DFT results

* tetragonal As₃CsMg₂Zn₂ [No. 115], Ba on the Cs site, 1/4 substitution: r2SCAN+D4 substitution energy -0.20 eV
* cubic Ir₇Ru [No. 225], Ni on the Ir site (next to 12 Ir), 1/28 substitution: r2SCAN+rVV10 substitution energy 0.19 eV
* cubic Cr₂Ti [No. 227], Nb on the Ti site, 1/8 substitution: SevenNet-l3i5 (machine-learned potential) substitution energy 0.36 eV
* tetragonal Ru₃ScTi₂ [No. 123], Pt on the Ru site (next to 6 Ru and 8 Ti), 1/12 substitution: r2SCAN+rVV10 substitution energy -0.75 eV
* monoclinic PbSn₄Te₅ [No. 12], Sb on the Sn site (site 2 of 2), 1/12 substitution: GGA-PBEsol substitution energy 0.87 eV
* c-AsB, Pd on the B site, 1/27 substitution: SevenNet-l3i5 (machine-learned potential) substitution energy 1.26 eV
* tetragonal Pd₅SeSn [No. 123], Pb on the Sn site, 1/4 substitution: rev-vdW-DF2 (remark: doubtful: it includes the strain energy of another functional's geometry) substitution energy 0.77 eV
* tetragonal Br₂CoO₂Sr₂ [No. 139], Cl on the O site, 1/10 substitution: BEEF-vdW (remark: doubtful: it includes the strain energy of another functional's geometry) substitution energy 2.13 eV
* orthorhombic Cu₂MgS₄Si [No. 31], As on the Si site, 1/4 substitution: MACE-MPA-0 (machine-learned potential) substitution energy 2.20 eV
* stannite-type Cu₂S₄SnZn, Se on the Cu site, 1/10 substitution: HSE (remark: doubtful: it includes the strain energy of another functional's geometry) substitution energy 3.57 eV
* tetragonal HfN₂Sc [No. 123], Sn on the Hf site, 1/8 substitution: GGA-PBEsol substitution energy 6.27 eV
* orthorhombic Ca₂PdPt₃Zn₄ [No. 21], Cu on the Zn site (site 2 of 3), 1/12 substitution: N12 (remark: doubtful: it includes the strain energy of another functional's geometry) substitution energy 0.60 eV
* tetragonal Cu₂GeMgTe₄ [No. 121], Pd on the Cu site, 1/8 substitution: r2SCAN+D3(BJ)-ATM substitution energy 0.31 eV
* fcc H₂Np, Ta on the Np site, 1/16 substitution: MACE-MPA-0 (machine-learned potential) (remark: not the ground state) substitution energy -0.18 eV
* Mg3Nb6O11 [P-3m1], Ta substituting for Nb, 1 in 12: GGA-PBEsol substitution energy -0.01 eV
* hexagonal Nb₃S₄ [No. 176], F on the S site (6-fold site), 1/16 substitution: SevenNet-0 (machine-learned potential) substitution energy -0.48 eV
* ilmenite-type O₃SnZn [No. 148], W on the Zn site, 1/8 substitution: r²SCAN substitution energy 2.48 eV
* triclinic Al₃As₅In₃P [No. 1], Sn on the P site, 1/4 substitution: PET-OMAD-S+D3(BJ) (machine-learned potential) substitution energy 1.66 eV
* trigonal As₂BaO₈Zr [No. 147], Ge on the As site, 1/6 substitution: HSE (remark: doubtful: it includes the strain energy of another functional's geometry) substitution energy 1.31 eV
* tetragonal Au₄Ba₂Ga₃Sb [No. 115], Sn on the Sb site, 1/4 substitution: GGA-PBEsol substitution energy -0.11 eV
* LaCr6S8 [R-3], P substituting for S (3-fold site), 1 in 16: HSE substitution energy 1.74 eV
* Au5Sn [R32], Ga substituting for Au (next to 9 Au and 3 Sn), 1 in 20: PET-OMat-S (machine-learned potential) substitution energy -0.02 eV
* cubic FeNbO₆Sr₂ [No. 225], Zn on the Fe site, 1/4 substitution: r²SCAN (remark: not the ground state) substitution energy 1.39 eV
* tetragonal Ag₂CuS₄Sn [No. 82], Bi on the Sn site, 1/4 substitution: r2SCAN+D3(BJ)-ATM substitution energy 1.14 eV
* orthorhombic B₂Nb₅P [No. 69], Bi on the P site, 1/4 substitution: HSE substitution energy 4.49 eV
* AlCV₂ MAX phase, Br on the C site, 1/8 substitution: r2SCAN+SOC substitution energy 5.94 eV
* monoclinic C₃N₄Ti₈ [No. 12], Si on the C site (site 2 of 2), 1/6 substitution: MACE-MPA-0 (machine-learned potential) substitution energy 3.43 eV
* orthorhombic AgCNS [Pnnm], Ti substituting for Ag, 1 in 8: GGA-PBEsol substitution energy -0.15 eV
* tetragonal AlCu₄Ga₃Sc₂ [No. 115], Mn on the Cu site (site 1 of 3), 1/16 substitution: r²SCAN substitution energy 0.14 eV
* triclinic CdS₂Se₄Zn₅ [No. 1], Ag on the Zn site (site 5 of 5), 1/10 substitution: MS-PBEl (remark: doubtful: it includes the strain energy of another functional's geometry) substitution energy 1.94 eV
* FeF2 [Pa-3], Al substituting for Fe, 1 in 16: r2SCAN+rVV10 substitution energy -6.20 eV
* hexagonal HfPdSn [No. 186], Zr on the Hf site, 1/12 substitution: MACE-MPA-0 (machine-learned potential) substitution energy -0.27 eV